Computed values

[DFT (r2SCAN)] La2AuIn7 (P4mm): D_calc = 7.96 g/cm^3
[DFT (r2SCAN)] triclinic Sr2ZnIrO6 (P-1, No. 2): D_calc = 7.11 g/cm^3
[DFT (r2SCAN)] tetragonal Sr2Pd3ZnSn4 (P-4m2, No. 115): D_calc = 7.35 g/cm^3
[DFT (r2SCAN)] cubic Cu3AsO4 (P-43m, No. 215): D_calc = 5.71 g/cm^3
[DFT (r2SCAN)] Nb6InGa (R-3): D_calc = 8.58 g/cm^3
[DFT (r2SCAN)] orthorhombic PbZrO3 (lead zirconate) (Amm2, No. 38): D_calc = 7.84 g/cm^3 [experimental value: PbZrO3 (Pbam): density = 8.3 g/cm³]
[DFT (r2SCAN)] cubic TaFe4Au (F-43m, No. 216): D_calc = 12.4 g/cm^3
[r2SCAN+rVV10] hexagonal Sr5P3F (P63/mcm, No. 193): D_calc = 4.02 g/cm^3
[DFT (r2SCAN)] PuPt3 (Pm-3m): D_calc = 19.4 g/cm^3
[r2SCAN+U] rhombohedral Co3TeO8 (R-3m, No. 166): D_calc = 5.41 g/cm^3
[DFT (r2SCAN)] orthorhombic KNb8O14 (Pbam, No. 55): D_calc = 5.88 g/cm^3
[r2SCAN+rVV10] orthorhombic YCuSnTe3 (Cmcm, No. 63): D_calc = 6.44 g/cm^3
[DFT (r2SCAN)] SrCrFeP2 (I-4m2): D_calc = 4.58 g/cm^3
[DFT (r2SCAN)] BaSrYNbO6 (P-1): D_calc = 5.71 g/cm^3
[DFT (r2SCAN)] In3Ga5 (P4/mmm) (remark: elastically unstable): D_calc = 6.82 g/cm^3
[DFT (r2SCAN)] orthorhombic ScHf2Fe4Ge4 (Immm, No. 71): D_calc = 8.93 g/cm^3
[DFT (r2SCAN)] La2In (Pnma): D_calc = 6.53 g/cm^3
[DFT (r2SCAN)] rhombohedral HfTa(AsO4)3 (R3c, No. 161): D_calc = 4.60 g/cm^3
[DFT (r2SCAN)] TiIrIn (C2/m) (remark: elastically unstable): D_calc = 10.4 g/cm^3
[r2SCAN+rVV10] C12H8N4S4Zn (C2/c): D_calc = 1.69 g/cm^3
[r2SCAN+U] tetragonal MgCoF4 (I-42m, No. 121): D_calc = 4.12 g/cm^3
[DFT (r2SCAN)] trigonal CuPtAsO6 (P-31c, No. 163): D_calc = 7.82 g/cm^3
[r2SCAN+rVV10] rhombohedral RbPaCl6 (R-3m, No. 166): D_calc = 3.54 g/cm^3
[r2SCAN+U] monoclinic Ca2NiRuO6 (C2/m, No. 12): D_calc = 4.95 g/cm^3
[r2SCAN+U] monoclinic Sr5Cr3O12F (P21, No. 4): D_calc = 4.19 g/cm^3
[DFT (r2SCAN)] tetragonal PuPd5Al2 (I4/mmm, No. 139): D_calc = 10.7 g/cm^3
[DFT (r2SCAN)] monoclinic Ba3Y2MoO9 (C2/c, No. 15): D_calc = 5.96 g/cm^3
[DFT (r2SCAN)] Ho5Rh3 (P63/mcm): D_calc = 10.5 g/cm^3
[DFT (r2SCAN)] monoclinic CaZrSiO5 (C2/c, No. 15): D_calc = 3.88 g/cm^3
[DFT (r2SCAN)] monoclinic Ba3Sr2Cu (C2/m, No. 12): D_calc = 3.29 g/cm^3
[DFT (r2SCAN)] K3NbO(HF2)F5 (C2/c): D_calc = 2.88 g/cm^3
[DFT (r2SCAN)] orthorhombic InGa6Al (Amm2, No. 38): D_calc = 6.11 g/cm^3